Calculated properties

When Sn₄OSe₃ [Pmn2₁, No. 31] is calculated with r2SCAN+rVV10, the nearest-neighbour Sn–O distance is 2.10 Å and the nearest-neighbour Sn–Se distance is 2.68 Å.

We ran r2SCAN+U on Sr₂Cu₂TeO₆Br₂ [P2₁/c, No. 14] and found that its main component Vzz of the EFG tensor at Sr is 4.10 ×10²¹ V/m², its strontium electric field gradient (EFG) asymmetry parameter is 0.81, its Sr quadrupolar coupling magnitude is 30.3 MHz, its frequency of the uppermost Sr NQR line is 4.76 MHz, its main component Vzz of the EFG tensor at Cu is -14.8 ×10²¹ V/m² and its copper electric field gradient (EFG) asymmetry parameter is 0.14.

When Zr₄SnS₈ [R3̄m, No. 166] is calculated with DFT-r2SCAN, the imaginary part of the interband dielectric function at 0.5 eV is 10, the imaginary part of the interband dielectric function at 0.75 eV is 1.9, the imaginary part of the interband dielectric function at 1 eV is 0.39, the imaginary part of the interband dielectric function at 1.25 eV is 0.60, the imaginary part of the interband dielectric function at 1.5 eV is 0.80 and the imaginary part of the interband dielectric function at 2 eV is 1.7.

We ran DFT-r2SCAN on Mg₄Au₂Zn [R3̄m, No. 166] and found that its ⟨q_Bader⟩(Mg) is 1.55 e, its ⟨q_Bader⟩(Au) is -2.72 e and its ⟨q_Bader⟩(Zn) is -0.75 e.

When Ag2GaCrF8 [Cmmm] is calculated with r2SCAN+U, the electron effective mass is 0.61 m0.

When Ag₃OF [C2/m, No. 12] is calculated with DFT-r2SCAN, the ⟨q_Bader⟩(Ag) is 0.57 e, the ⟨q_Bader⟩(O) is -0.99 e and the ⟨q_Bader⟩(F) is -0.73 e.

When Pb₂TmSbO₆ [C2/m, No. 12] is calculated with DFT-r2SCAN, the electron effective mass is 0.37 m0.

When Y4Ge3S12 [R3c] is calculated with DFT-r2SCAN, the bulk-to-shear modulus ratio is 3.52, the longitudinal acoustic velocity is 4.50 km s⁻¹, the speed of sound (transverse waves) is 2.04 km s⁻¹, the average sound velocity is 2.30 km s⁻¹, the Debye temperature θD is 246 K and the κL,min is 0.61 W/m-K.

We ran r2SCAN+rVV10 on Ag2SnTe2Se [Cmc21] and found that its electron effective mass for density of states calculations is 0.065 m0, its effective density of states in the conduction band at 300 K is 4.2e+17 per cm³, its CB1–CB2 separation is 0.71 eV, its hole eff. mass is 1.2 m0, its m*_DOS,h is 2.1 m0 and its hole effective density of states (Nv) at 300 K is 7.5e+19 per cm³.

We ran DFT-r2SCAN on Sc₄AgS₂ [Cmcm, No. 63] and found that its mean atomic volume is 19.9 Å3/atom.

When SrZrSiO₅ [C2/c, No. 15] is calculated with DFT-r2SCAN, the C46 is 22.3 GPa.

When K₂PbGeBr₆ [R3, No. 146] is calculated with r2SCAN+rVV10 shifted to the HSE06 gap, the RI at 589 nm (polarization ⊥ c) is 2.36 and the n (E ∥ c, λ = 589 nm) is 2.32.